DFT results

AlAs₂In₂Sb (010) (Imm2, no. 44), 8.7 Å thin film by HSE06 → calculated minimum direct band gap 1.420 eV